Simulation summary

| Compound | Functional | Remark | Result |
|---|---|---|---|
| amorphous Ge35Sb14Se29Te22 | r²SCAN+rVV10 | a learned potential made the glass; this method failed its lab check; its conductivities tend to be low | Allen-Feldman thermal conductivity at 300 K 0.174 W/(m K); thermal diffusivity at 300 K 0.128 mm²/s |
| amorphous (Bi2O3)0.58(Nb2O5)0.42 | r²SCAN+rVV10 | a learned potential made the glass; this method failed its lab check; its conductivities tend to be low | Allen-Feldman thermal conductivity at 300 K 0.574 W/(m K); thermal diffusivity at 300 K 0.275 mm²/s |
| amorphous Si0.43B0.31Al0.2Y0.06O0.77N0.63 | r²SCAN+rVV10 | a learned potential made the glass | density 2.772 g/cm³; Young's modulus 127.989 GPa; mean coordination of the cations 3.859; mean bond length 1.732 Å; formation energy -2.046 eV/atom |
| amorphous In2O3–SiO2 (81.8 mol% In2O3, 18.2 mol% SiO2) | r²SCAN+rVV10 | a learned potential made the glass | mean Born charge (In) 3.25 e; mean Born charge (O) -2.10 e; mean Born charge (Si) 3.25 e |